DFT (r2SCAN) predicts that hexagonal zirconium ruthenium phosphide (10-11) has a surface energy per unit area of 2.05 J m-2.
rev-vdW-DF2 gives ScGaTe3 (space group Cmc21, orthorhombic) a formation energy from the elements of -0.75 eV atom⁻¹.
DFT (r2SCAN) predicts that K2EuWO4(PO4) (space group Ibca, orthorhombic) has a D_calc of 4.47 g/cm³, a signed distance to the hull of all other phases (positive above) of -11 meV per atom and a cohesive energy per atom of 5.59 eV atom⁻¹.
DFT (r2SCAN) gives SrLaAgS3 (space group Pnma, orthorhombic) a magnetization M of 0.00 Bohr magnetons per atom.
r²SCAN+rVV10 predicts that the (113) surface of HfZr2O (space group Pnna) has a surface energy per unit area of 2.12 J m-2.
RPA on RPBE's orbitals, for r²SCAN's lowest face predicts that ScMgNi (space group Cmcm, orthorhombic) has a surface energy γ (RPA) of 0.86 J m-2.
hybrid DFT (HSE06) gives ordered Cd0.2Zn0.8Se (space group I-4m2, tetragonal) a formation energy from the elements of -0.84 eV atom⁻¹.
r²SCAN+rVV10 predicts that Ba2Sr6Ag (space group Fm-3m) has a volume per atom of 54.1 Å³ per atom.
DFT (r2SCAN) predicts that the (123) surface of Cu5Al6 (space group Immm) has a work function Φ of 4.54 eV.
DFT (r2SCAN) gives Mg5AgGa2 (space group Pbam, orthorhombic) a D_calc of 3.99 g/cm³, a signed distance to the hull of all other phases (positive above) of 42 meV per atom, a cohesive energy per atom of 2.27 eV atom⁻¹ and an electronic density of states at the Fermi level N(EF) of 0.34 per eV per atom.
DFT (r2SCAN) predicts that Ra3Sn2O7 (space group I4/mmm) has a theoretical band gap of 2.18 eV.
derived from HSE06, and from the study of self-trapping (r²SCAN+rVV10, with the carrier's self-interaction removed), with any spin-orbit correction predicts that brannerite-type magnesium metavanadate has a theoretical separation of the self-trapped hole level from the CBM (any SOC correction included in the gap) of 2.24 eV.
r²SCANh predicts that Rb4BiSb(IO3)10 (space group C2, monoclinic) has a formation energy from the elements of -0.68 eV atom⁻¹.
HSE06 (on a learned potential's structures, which DFT didn't relax again where its forces were small, with any size correction from that potential's own relaxations, and in HSE06's lattice) gives Ba2HfO4 (space group I4/mmm, tetragonal) (remark: here with no correction for the supercell's size) an activation energy for oxygen migration by the vacancy mechanism along the most favourable path, calculated with HSE06 of 0.81 eV.
DFT (r2SCAN) gives K2Mo9Se9 (space group P63/m, hexagonal) a formation energy from the elements of -0.76 eV atom⁻¹.
r²SCAN+rVV10 predicts that a neutral O vacancy in monoclinic AlNbO4 (space group C2/m) has a total magnetic moment change ΔM upon vacancy formation of 0.00 μB.
the study of doping limits (r²SCAN, against HSE06's band edges) predicts that ZnHfO3 (space group R3c) has a Fermi-level limit for hole doping, measured upward from the top of the valence band of 2.14 eV and a depth of the n-type pinning level below the bottom of the conduction band of 1.39 eV.
DFT (r2SCAN) predicts that a neutral missing Ni atom in NdNiAl4 (space group Cmcm, orthorhombic) (remark: 4f moments left out) has a total magnetic moment change ΔM upon vacancy formation of 0.00 μB.
DFT (LDA) predicts that HfNb3C4 (space group Pm-3m, cubic) has a magnetization M of 0.00 Bohr magnetons per atom.
G0W0 with spin-orbit coupling predicts that Ba2ZnSb2 (space group Ibam, orthorhombic) has a theoretical band gap of 0.78 eV.
DFT (r2SCAN) predicts that CuHgF4 (space group I4/mcm, tetragonal) has a formation energy from the elements of -1.73 eV atom⁻¹.
DFT (r2SCAN) predicts that Pr3InC (space group Pm-3m, cubic) has a volume per atom of 27.9 Å³ per atom.
r²SCANh gives HfTe7Se8O32 (space group P1, triclinic) a volume per atom of 15.5 Å³ per atom.
DFT (r2SCAN) gives HfPtGe (space group Pnma, orthorhombic) a magnetization M of 0.00 Bohr magnetons per atom.
DFT (r2SCAN) predicts that CdSiAsP (space group I212121, orthorhombic) has a clamped-ion permittivity ε∞ computed with the r2SCAN functional of 10.41.
DFT (r2SCAN) predicts that Fe3GaSn2 (space group P6/mmm, hexagonal) has a volume per atom of 17.1 Å³ per atom.
DFT (r2SCAN) gives the (111) surface of Cu6InO8 (space group Fm-3m) an O2 adsorption energy ΔE_ads in the molecular state from r2SCAN of -0.64 eV.
HSE06+D3 gives a neutral missing S atom in lead sulphide (PbS) (space group Cmcm, orthorhombic) a total magnetic moment change ΔM upon vacancy formation of 0.00 μB.
DFT (r2SCAN) gives CuIn3P2Te2 (space group Cmm2, orthorhombic) a volume per atom of 27.9 Å³ per atom.
DFT (r2SCAN) predicts that Cu15AuP16N32 (space group I-4) has a bulk elastic modulus of 219 GPa.
DFT (r2SCAN) predicts that Zr5Sn4 (10-10) (space group P63/mcm, hexagonal) has a work function Φ of 4.38 eV.
r²SCAN+U predicts that Ni7SnGe12O32 (space group Cm, monoclinic) has a formation energy from the elements of -1.63 eV atom⁻¹.